Computed values

1. calcium ferrite-type Al₂CaO₄, neutral Ca vacancy: r²SCAN total magnetic moment change ΔM upon vacancy formation 0.00 Bohr magnetons
2. IrKB in No. 194: r²SCAN net spin moment 0.00 μB/atom
3. SiHF2(NHiPr), 450 °C: B3LYP-D3(BJ) reaction energy on oxide -0.61 eV
4. Li2TeO4 in P21/c: r²SCAN computed minimum direct band gap 2.73 eV
5. InTe3 in P-3m1: rev-vdW-DF2 net spin moment 0.00 μB/atom
6. Ba₂AgO₂I in No. 166: r2SCAN+rVV10 ρ_calc 5.30 g/cc, signed distance to the hull of all other phases (positive above) 51 meV atom⁻¹, energy of cohesion 4.52 eV/atom
7. wolframite InTaO4 in P2/c, ion: Mn4+, site: In: r2SCAN+U, scaled to measurement Mn⁴⁺ ²E emission energy (r2SCAN+U) 1.85 eV
8. BeMgSe₂ in No. 122: r2SCAN+rVV10 formation energy -1.16 eV/atom